DFT results

| Formula | System | Functional | Remark | Lower bound on the orders of magnitude by which uptake is faster on Cu(111) than on SiOCH at 150 °C | Lower bound on the orders of magnitude by which uptake is faster on Cu(111) than on SiOCH at 250 °C | Lower bound on the orders of magnitude by which uptake is faster on Cu(111) than on SiOCH at 350 °C | log10(uptake rate on Cu(111) / uptake rate on SiOCH) at 150 °C, upper limit | log10(uptake rate on Cu(111) / uptake rate on SiOCH) at 250 °C, upper limit | log10(uptake rate on Cu(111) / uptake rate on SiOCH) at 350 °C, upper limit |
|---|---|---|---|---|---|---|---|---|---|
| bare Cu(111) vs. methylated a-SiO2 as a SiOCH model (2.8 nm⁻² Si-CH3, 1.4 nm⁻² OH) | initial uptake of bis(cyclopentadienyl)dimethylhafnium with no inhibitor, precursor at 10 Pa | transition-state theory on optB88-vdW//r²SCAN+rVV10 (no better than guessing on published processes) | r2SCAN+rVV10 missed its lab check on sticking probabilities; first steps on ideal surfaces, not a film's selectivity; one patch of a glass that a learned potential made; the limits are for a further step that takes 1 s or no time; the slab may have a lower form; this approach missed its lab check on selectivity; uptake on Cu(111) may be too high | -10.5 | -8.5 | -7.0 | -4.8 | -3.7 | -2.9 |